Within optB88-vdW, the Mn(Ti)[0] defect in TiMn2Al (Fm-3m, No. 225) (32 atoms per supercell) (remark: doubtful) is found to have a D(E) averaged from about 0.4 eV below to about 0.4 eV above EF of 0.848 states/eV per atom, a spin polarisation near the Fermi level of -58.77 %, a cell spin magnetic moment of 24.99 Bohr magnetons and a largest local spin magnetic moment μ_spin of 1.809 Bohr magnetons.
Within MS-PBEl, In substituting for Zn (next to 3 Hf, 8 Ni and 3 Zn) in HfNi3Zn2 (P-3m1) (1 in 12) is found to have a D(E) averaged from about 0.4 eV below to about 0.4 eV above EF of 0.592 states/eV per atom.
Pd7Au3Zn2 (Fmmm) was studied in vdW-DF2, where its D(E) averaged from about 0.4 eV below to about 0.4 eV above EF equals 0.675 states/eV per atom.
The Ge(Ni) defect in ZrNi2Si2 (I4/mmm, No. 139) (site fraction 1/10) was studied in optB86b-vdW, where its D(E) averaged from about 0.4 eV below to about 0.4 eV above EF equals 0.451 states/eV per atom.
Within HSE06, a neutral B vacancy (3-fold site) in HfNb2B4 (Immm) (35-atom cell) is found to have a D(E) averaged from about 0.4 eV below to about 0.4 eV above EF of 0.184 states/eV per atom.
Within PBEsol, the Pd(Pt) defect in PtZn3 (I4/mmm, No. 139) (site fraction 1/9) is found to have a D(E) averaged from about 0.4 eV below to about 0.4 eV above EF of 0.228 states/eV per atom.
The Pb(Sb) defect (site 3 of 3) in Pt2SnSb3 (Pm, No. 6) (16.7% Pb substitution) was studied in MS-PBEl, where its D(E) averaged from about 0.4 eV below to about 0.4 eV above EF equals 0.308 states/eV per atom.
The Y(Pt)[0] defect (4-fold site) in Y2FePt3Ge4 (P-4m2, No. 115) (30 atoms per supercell) was studied in optB88-vdW, where its D(E) averaged from about 0.4 eV below to about 0.4 eV above EF equals 0.611 states/eV per atom, its spin polarisation near the Fermi level equals -23.17 % and its largest local spin magnetic moment μ_spin equals 1.891 Bohr magnetons.
Within r2SCAN+SOC, the Vac(Si)[0] defect in V5Ga2Si (Fmmm, No. 69) (32 atoms per supercell) is found to have a D(E) averaged from about 0.4 eV below to about 0.4 eV above EF of 0.645 states/eV per atom.
Within MS1, the In(Pd) defect (next to 3 Ga and 6 La) in LaPdGa (P-62m, No. 189) (16.7% In substitution) is found to have a D(E) averaged from about 0.4 eV below to about 0.4 eV above EF of 0.616 states/eV per atom.
Within r2SCAN+SOC, the Sc(Zr) defect (site 1 of 2) in Ti2Zr2MoC5 (R3m, No. 160) (site fraction 1/8) is found to have a D(E) averaged from about 0.4 eV below to about 0.4 eV above EF of 0.226 states/eV per atom.
Within r²SCAN, the W(Nb)[0] defect in NbW7 (R-3m, No. 166) (32 atoms per supercell) is found to have a D(E) averaged from about 0.4 eV below to about 0.4 eV above EF of 0.384 states/eV per atom.